With r2SCAN+rVV10, we obtain for a 5-layer stack of InSe in AbbA BccB CaaC BccB CaaC stacking (atomic planes listed from the bottom, A/B/C for anions and a/b/c for cations) a spacing between the facing atomic planes of layers 1 and 2 (from the bottom) of 3.122 Å, a spacing between the facing atomic planes of layers 2 and 3 (from the bottom) of 3.117 Å, a spacing between the facing atomic planes of layers 3 and 4 (from the bottom) of 3.116 Å and a spacing between the facing atomic planes of layers 4 and 5 (from the bottom) of 3.122 Å. With LAK on r2SCAN geometries, we obtain for a Ga atom (bonded to 3 O; to 4 O without the defect; 1.34 Å from the defect) at an O vacancy with one H 3.9 Å away (charge -1; as H on metal; the missing O was bonded to 3 Ga; the metals nearest to the vacant site are Ga at 1.3 Å, Ga at 1.5 Å, Zn at 1.8 Å, Zn at 3.2 Å and Zn at 3.3 Å) in Ga-Zn-O in the amorphous phase (Ga:Zn at. ratio 1:1) (remark: such values missed their lab check; a learned potential made the glass; metals trap two of the electrons) a quadrupole coupling C_Q of ⁷¹Ga of 18.2 MHz. Calculations on a substitutional vanadium impurity at the Ti site in TiSi2 [Fddd, #70] with DFT-r2SCAN yield a Bader charge of V of 0.89 e, a magnetic moment of V of 0 μB, a relaxation volume of -4.8 Å³, a shortest V-Si distance of 2.51 Å and a shortest V-Ti distance of 3.20 Å. With rev-vdW-DF2//r2SCAN+rVV10, we obtain for the etch step (*Ge)(*Si)(*SiH)GeF + HF(g) → (*Ge)(*Si)GeF2 + *SiH2 (HF breaking the Ge-Si dimer bond) on Si0.5Ge0.5(100)-(2×1):H (one H per dimer atom) (Ge site, starting neighbours F 1.77 Å, Si 2.40 Å, Si 2.46 Å, Ge 2.44 Å, the 2.46 Å bond breaks, 1.22 nm² surface cell) (remark: not checked against measurements; one random arrangement of the alloy) an adsorption energy before reaction (negative if bound) of -0.52 eV and a reaction energy (from the separated reactants to the product) of -0.69 eV. Calculations on a regular Si-Si bond near the interface of SiO2 on Si0.75Ge0.25(001) strained to Si (1.5 Å into the Si0.75Ge0.25 from interface 1, total charge +1, reaction: Si-H-Si → Si-Si + H on a nearby anion) with DFT-r2SCAN (remark: one path at one site in one model; only H's modes are counted; not checked against measurements) yield a zero-point correction to the forward barrier (with hydrogen) of -0.090 eV, a zero-point correction to the forward barrier (with deuterium) of -0.064 eV, a zero-point correction to the reverse barrier (with hydrogen) of -0.164 eV, a zero-point correction to the reverse barrier (with deuterium) of -0.116 eV, a zero-point correction to the reaction energy (with hydrogen) of 0.074 eV and a zero-point correction to the reaction energy (with deuterium) of 0.052 eV. With HSE06 on r2SCAN geometries, we obtain for an O atom (bonded to 1 Ga and 2 Zn; to 1 Ga and 3 Zn without the defect; 2.66 Å from the defect) at an O vacancy (charge +2; the missing O was bonded to 4 Zn; nearest metals Zn at 2.4 Å, Zn at 2.5 Å, Zn at 2.7 Å, Zn at 2.8 Å and Zn at 3.2 Å) in Ga-Zn-O in the amorphous phase (Ga:Zn at. ratio 1:2) (remark: such values missed their lab check; a learned potential made the glass) a quadrupole coupling C_Q of ¹⁷O of 5.68 MHz. Calculations on the band of the antisymmetric Si-C stretch of CH3 bonded to Si (mixed with the rock of CH3 bonded to Si; skeletal bend at Si bonded to two C, N and O; one mode per cell) at the reacting site after the step O-H* + SiMe3(NC4H8) → O-SiMe2(NC4H8)* + CH4 on Q³ α-cristobalite SiO2(101) surface (4.9 SiOH nm⁻²) (A_cell = 1.6 nm²) with rev-vdW-DF2 (remark: the product may have lower forms) yield a mean length of the stretching bonds of 1.863 Å. With harmonic transition-state theory on rev-vdW-DF2, we obtain for O2 dissociation (O2* → 2 O*) on Rh(211) with 1.7 preadsorbed acac ligands per nm² (1.78 nm² cell, acac: acetylacetonate) (remark: this method missed its lab check on clean surfaces' barriers; any barrier to entering the layer is left out) a log10 of the reaction probability per collision from the gas (300 °C, if the layer doesn't block it) of 0.0. Calculations on a Sb–In defect pair (Sb_{Sn}–In_{Sn}) in rutile SnO2 (charge +1, spin 1/2, about Cs symmetry, nucleus: Sb with 6 O at 1.96 to 2.01 Å, part of the defect, 5.08 Å from the atom with the most spin) with r2SCAN on HSE06 geometries yield a quadrupole coupling eQVzz/h of ¹²¹Sb of 59.2 MHz and a net spin on the atom (in its Voronoi cell) of 0.000 electrons. Calculations on a Si–Ag defect pair (Si_{Zn}–Ag_{Zn}) in ZnO (charge +2, C1 symmetry, local vibrational mode: the highest of 4, mainly a stretch of O-Si) with RPBE at r2SCAN's lattice (remark: its lab check passed, but had no case like this) yield a harmonic wavenumber of 886 cm-1. With r2SCAN+rVV10 on rescaled r2SCAN geometries, we obtain for the P interstitial in Ti2AlC [P6_3/mmc, #194] (in 1 bar PH3 + 1 bar H2, provided no compound precipitates) (remark: not checked against measurements; beyond the dilute limit, so only a formal value) a log10 of the solubility in P atoms per host atom (100 °C) of 10.8, a log10 of the solubility in P atoms per host atom (400 °C) of 6.2 and a log10 of the solubility in P atoms per host atom (800 °C) of 4.3. With r2SCAN on r2SCAN+rVV10 geometries, we obtain for 2H-phase MoS2 (P63/mmc) with 6.25% substitution of I for S (dopant density 2.3×10²¹ cm⁻³) (layered bulk crystal, periodic neutral dopants, pristine r2SCAN+rVV10 cell, no SOC) (remark: not checked against measurements; its carriers are neither clearly free nor bound) a dopant scattering potential for electrons (rms matrix element times cell volume, between states 1.14 Å⁻¹ apart and 0.02 eV from the band edge) of 44 eV Å³. Calculations on interstitial O near the interface of HfO2 on GaN(0001) (4.4 Å into the amorphous HfO2 from interface 2, the N face, (000-1), of GaN against HfO2, bonded to 3 Hf + 1 O at charge 0, bonded to 4 Hf at charge -2) with DFT-r2SCAN (remark: one site in one model; a metastable level in HSE06; includes a wider rearrangement of the stack; not converged with the cell's size; the same calculation in HSE06 missed its lab check) yield a transition level above valence band of GaN (0/-1) of 0.82 eV. Calculations on an O atom (bonded to 2 In and 1 Ga at 1.83 to 2.33 Å) in amorphous In-Ga oxide (In:Ga = 2:1) (defect-free, quenched sample 7) with HSE06 on r2SCAN geometries (remark: such values missed their lab check; a learned potential made the glass) yield a quadrupole coupling C_Q of ¹⁷O of -3.39 MHz. With HISS, we obtain for As_Ga near the Al2O3/In0.5Ga0.5As(110) interface (depth 9.1 Å in In0.5Ga0.5As from interface 2, the lower (110) In0.5Ga0.5As face in contact with Al2O3, bonded to 4 As) (remark: one site in one model; the same calculation in HSE06 missed its lab check) a transition level above valence band of In0.5Ga0.5As (+2/+1) of 0.32 eV and a transition level above valence band of In0.5Ga0.5As (+1/0) of 0.69 eV. Calculations on cubic SrTiO3 (Pm-3m) with Nb on 12.5% of the Ti sites (2.1×10²¹ cm⁻³) (periodic array of neutral dopants, at the undoped r2SCAN lattice, no spin-orbit coupling) with HSE06 on r2SCAN geometries (remark: not checked against measurements; forms that distort the whole host were lower) yield a number of free electrons per dopant of 1.